DFT results

## reaction SiI$_3$CH$_3$* → CH$_3$* + SiI$_3$* on Si-terminated PtSi(011) (axes b < a < c)
optB88-vdW//rev-vdW-DF2 results
remark: not checked against measurements; a pose with a barely broken bond is lower
reaction energy E$_{rxn}$, non-interacting separate adsorbates: -1.36 eV

## reaction Al(acac)(CH3)* → Al(acac)* + CH3* on Mo(321), acac: acetylacetonate
rev-vdW-DF2 results
remark: this method puts whole depositions too far uphill
reaction energy E$_{rxn}$, non-interacting separate adsorbates: -0.58 eV

## elementary step CH$_3$CH* → CH$_2$CH* + H* on β-Mo$_2$N(001) (Mo/N termination)
RPBE//rev-vdW-DF2 results
remark: not checked against measurements
reaction energy E$_{rxn}$, non-interacting separate adsorbates: -0.03 eV

## amorphous SiO$_2$ dried to 1.4 free OH per nm², with strained Si atoms exposed, reaction Hf(NMe2)4 → HfC4H12N2* + C2H6N* + C2H6N* (Hf(NMe2)4 = tetrakis(dimethylamido)hafnium) at a full inhibitor layer of butanethiol (bound by BuSH → C4H9S* + H*; 0.7 per nm²), supercell area of 1.45 nm²
optB88-vdW//r2SCAN+rVV10 results
remark: not checked against measurements; one patch of a glass that a learned potential made; the slab has a lower form
energy of the adsorbed products relative to the separated reactants: -1.98 eV